DFT results

[DFT-HSE06] monoclinic HfO2 (P21/c), La on Hf's site next to Zr on Hf's site, charge 0, spin 1/2, about C1 symmetry, nucleus: Hf with 7 O at 2.02 to 2.46 Å, 2.04 Å from the atom with the most spin (remark: the isotropic part lacks core polarization): ¹⁷⁷Hf Fermi contact hyperfine interaction = -22.6 MHz, axial part (A∥ − A_iso)/2 of the ¹⁷⁷Hf hyperfine tensor = -0.96 MHz